1. C15H30InN3O3S3 (P-1): rVV10 (remark: doubtful: the cell isn't fully relaxed) calculated energy band gap 3.28 eV
2. Mg5NbO6 (C2/m): PET-OMat-S (machine-learned potential) cell volume per atom 10.3 Å^3/atom
3. Ca6HfS8 (Fm-3m), +3% uniaxial strain along [111]: DFT-HSE06 cell volume per atom 24.5 Å^3/atom
4. Cd2TeSO8 (P-4m2): DFT-HSE06 density 2.612 g/cm3, nearest-neighbor distance averaged over all atoms 1.707 Å, lattice parameter a 6.132 Å, c-axis length 8.665 Å, Cd-site bond length averaged over the 4 nearest neighbours 2.142 Å
5. CaLa3Se4 (Cmmm): DFT-HSE06 calculated energy band gap 0.00 eV
6. Rb3AgH4 (Imm2): HLE16 (remark: doubtful) directionally averaged hole effective mass (harmonic mean) 2.092 m_e
7. V2NiRu7Si6 (Fmm2), (001) plane strained biaxially by -1.5%: DFT-r2SCAN maximum distance from V to its first-shell neighbors 3.052 Å, out-of-plane strain normal to (001) 1.470 %
8. Rh3Ir (P63/mmc): r²SCAN-L electronic DOS in a window of about ±0.2 eV centered on the Fermi energy 1.537 states/eV per atom
9. MgMn3Hg2Te6 (C2), on the lattice of MgCd3Hg2Te6: DFT-PBEsol largest single-site spin moment (m_max) 4.329 Bohr magnetons
10. CuAgGaBO4 (I-4): DFT-r2SCAN cell volume per atom 10.5 Å^3/atom
11. In2Te3 (Fmm2): DFT (LDA) electronic DOS in a window of about ±0.2 eV centered on the Fermi energy 0.364 states/eV per atom
12. PbHgSe2 (Amm2), at 4 GPa: r²SCAN+rVV10 cell volume per atom 24.3 Å^3/atom
13. KInBa2Br6 (R3): DFT-PBEsol E_form -1.89 eV/atom
14. MgTe (R3m): DFT-PBEsol calculated energy band gap 2.37 eV; vs measured: MgTe (phase not stated): band gap 3.5 eV (approximate)
15. PbSi7C2 (Imm2): DFT-HSE06 electronic DOS in a window of about ±0.2 eV centered on the Fermi energy 0.161 states/eV per atom
16. Zr2Si (I4/mcm), -1.2% strain applied along the [110] axis: v2-sregTM electronic DOS in a window of about ±0.2 eV centered on the Fermi energy 0.529 states/eV per atom